First-principles data

| Formula | Space group | Case | Method | Remark | Result |
|---|---|---|---|---|---|
| SnS2 | P-3m1 | 1T polytype, in tension along [10-10], other stresses relaxed | r2SCAN+rVV10 | - | distance between the Sn-S neighbours that the load stretches most (at 0% tensile strain) 2.572 Å; distance between the Sn-S neighbours that the load stretches most (at 1% tensile strain) 2.586 Å; distance between the Sn-S neighbours that the load stretches most (at 2.5% tensile strain) 2.609 Å; distance between the Sn-S neighbours that the load stretches most (at 5% tensile strain) 2.650 Å; distance between the Sn-S neighbours that the load stretches most (at 7.5% tensile strain) 2.696 Å; distance between the Sn-S neighbours that the load stretches most (at 10% tensile strain) 2.748 Å |
| gaseous HCOF | - | name: formyl fluoride | G0W0@ωB97X-D3(BJ)//ωB97X-D3(BJ) | not checked against measurements | binding energy of occupied level 7 (counted from the highest, with levels of like energy grouped) 22.6 eV; binding energy of occupied level 8 (counted from the highest, with levels of like energy grouped) 34.1 eV; binding energy of occupied level 9 (counted from the highest, with levels of like energy grouped) 39.4 eV |
| CaAg2 | Imma | - | RPBE | not checked against measurements | ballistic conductance per area (across the (001) plane) 0.470 ×10¹⁵ S/m²; ballistic conductance per area (across the (100) plane) 0.529 ×10¹⁵ S/m²; ballistic conductance per area (across the (010) plane) 0.399 ×10¹⁵ S/m²; ballistic conductance per area (across the (110) plane) 0.522 ×10¹⁵ S/m²; ballistic conductance per area (across the (101) plane) 0.523 ×10¹⁵ S/m²; ballistic conductance per area (across the (011) plane) 0.432 ×10¹⁵ S/m² |
| out-diffusion of N at the ferromagnetically ordered Ni(111) surface | - | N coverage 4.2 nm⁻² (2 per cell), least strongly bound atom, lowest-energy site at depth 2.15–4.3 Å → lowest-energy subsurface site at depth ≤ 2.15 Å, others stay on the surface | rev-vdW-DF2 | not checked against measurements | overall barrier (without zero-point energy) 1.70 eV; zero-point correction to the barrier -0.01 eV; rate prefactor (300 °C) 7.2e+12 s⁻¹ |
| In-Ga-Zn oxide (amorphous, 2:1:1 metal atomic ratio) | - | O atom (bonded to 2 In, 1 Ga and 1 Zn; 3.30 Å from the defect) at two interstitial H from a split H2 (charge 0; as one H on metal and a hydroxyl; the metals nearest to either H are In at 1.7 Å, Zn at 2.5 Å, Ga at 2.6 Å, In at 2.6 Å and Ga at 3.0 Å) | LAK on r2SCAN geometries | such values missed their lab check; a learned potential made the glass; the structure isn't a minimum in HSE06 | quadrupole coupling C_Q of ¹⁷O -0.91 MHz |
| H$_{2}$O$_{2}$ adsorbed on hydroxylated wurtzite ZnO(0001) with 5.6 bridging OH per nm² | - | coverage 0.92 × 10¹⁴ cm⁻², molecular state | r2SCAN+rVV10 | the slab has an unscreened polarization field; at best metastable, as a reacted form is lower in r2SCAN+rVV10; a bond of the surface opens | deformation energy of the surface 1.26 eV; deformation energy of the adsorbate 0.78 eV; interaction energy of the deformed adsorbate and surface -3.65 eV; nonlocal dispersion term of the adsorption energy -0.16 eV; zero-point energy change on adsorption -0.02 eV; highest harmonic wavenumber of the adsorbate 1757 cm-1 |
| water attack on cluster-modeled SiCN (Si(NH$_{2}$)$_{3}$-N(CH$_{3}$)SiH$_{3}$) with Si-N bond rupture in aqueous solution | - | 3 additional explicit water molecules, pure water, associative mechanism | LC-ωPBE-D3(BJ)/SMD//B3LYP-D4 | this method missed its lab check; the change with temperature is unreliable; ωB97M-V's Si-N barriers are far below those from measured etch rates | log10 of the Eyring rate per bond in s⁻¹ (80 °C, in pure water) -0.5 |
| Si$_{0.5}$Ge$_{0.5}$(100)-p(2×2) (clean, asymmetric-dimer model) | - | Si atom (in SiH3; bonded to 3 H, and to Ge of the surface) of reacted Si2H6 (split into SiH3 (on Si) and SiH3 (on Ge)), surface concentration Γ = 0.82 nm⁻² | HSE06 ΔSCF on r2SCAN+rVV10 geometries | its lab check passed, but had no case like this; one random arrangement of the alloy; other products may be lower | core-level Si 2p3/2 binding energy (from the vacuum level of the adsorbate-free surface, calibrated to one measured line) 105.10 eV; core-level Si 2p3/2 binding-energy shift (relative to the substrate's own line) 0.88 eV |
| the gas-phase dissociation TaCl4Br → TaCl3Br + Cl | - | - | CCSD(T)//ωB97X-D3(BJ) | not checked against measurements | bond dissociation energy at 0 K 3.58 eV |
| reaction Ni(dmap)* → Ni(CH3N(CH3)CH2C(CH3)O)* + H* on Al-terminated Ni2Al3(10-11) | - | dmap: 1-dimethylamino-2-propoxide | rev-vdW-DF2 | - | C-H distance in the transition state (breaking bond) 2.18 Å; magnitude of the transition state's imaginary frequency (rigid slab) 205 cm-1; net Bader charge on the adsorbate in the transition state -3.01 e; zero-point correction to the forward barrier -0.23 eV |
| bare Al(111) surface | - | ordered monolayer of the sulfonic acid C10H5F17O3S (R-SO3H → RSO3* + ½ H2, R = 1H,1H,2H,2H-perfluorodecyl), grafting density 3.63 molecules/nm², 1 per simulation cell | optB88-vdW on rev-vdW-DF2 geometries | not checked against measurements; noisy by about 0.05 eV | work function of the uncoated surface 4.23 eV |
| fluorinated monoclinic HfO$_{2}$($\bar{1}$11) with a surface F density of 18.3 × 10¹⁴ cm⁻² | - | Si atom (bonded to 3 H and N; Si-N 1.75 Å; one of 2 alike) of intact adsorbed trisilylamine, surface concentration Γ = 0.76 nm⁻² | PBEsol ΔSCF on r2SCAN+rVV10 geometries | its lab check passed, but had no case like this; the surface is metastable, as it has a lower form; a bond of the surface opens | core-level Si 2p3/2 binding energy (from the vacuum level of the adsorbate-free surface, calibrated to one measured line) 106.66 eV |
| aqueous reaction with reactants HOCl and GeH(OH)$_{2}$(SiH$_{3}$) and products HCl and GeH(OH)$_{2}$(OSiH$_{3}$) | - | un-ionized molecules at 1 M in pure water, without explicit solvation | ωB97M-V/C-PCM//B3LYP-D4 | checked against only a few measurements | Gibbs energy of reaction at 25 °C -372.0 kJ/mol |
| C interstitial near the SiO$_{2}$/4H-SiC(11$\bar{2}$0) interface | - | 1.3 Å into the amorphous SiO2 from interface 2, bonded to 1 C + 1 H + 1 O + 1 Si at charge +2, bonded to 1 O + 2 Si at charge -2 | HSE06 | one site in one model; one charge is only metastable; includes a wider rearrangement of the stack; the defect moves or rebonds away from this site; this method missed its lab check | transition level above valence band of amorphous SiO2 (0/-2) 6.28 eV; transition level below conduction band of amorphous SiO2 (0/-2) 1.20 eV |
| cubic RuTi | Pm$\bar{3}$m | Ta solute, chemical potentials bounded by the elemental phases or spontaneous vacancy formation, competing compounds not considered | r2SCAN | this method missed its lab check; this route is in doubt | equilibrium activation energy of diffusion by Ru vacancies, from its most stable site (Ru-rich) 10.29 eV; equilibrium activation energy of diffusion by Ru vacancies, from its most stable site (Ti-rich) 5.36 eV |
| In-Ga-Zn oxide (amorphous, 3:2:1 metal atomic ratio) | - | O atom (bonded to 3 In and 1 Ga; 3.68 Å from the defect) at interstitial H (charge -1; as a hydroxyl; nearest metals Ga at 2.4 Å, In at 2.8 Å, In at 3.0 Å, In at 3.2 Å and Ga at 3.2 Å) | r2SCAN | not checked against measurements; a learned potential made the glass; it may ionize in a larger cell; metals trap two of the electrons, and in HSE06 such forms are almost never as stable as charge +1; includes a lasting rearrangement of the glass; without the cell's charged background, about 0.2 eV higher per unit of positive charge; with the core hole its sign may differ | initial-state O 1s binding-energy shift (relative to its element's mean in the defect-free film) -0.07 eV; initial-state O 1s binding-energy shift (relative to the same atom without the defect) -0.18 eV |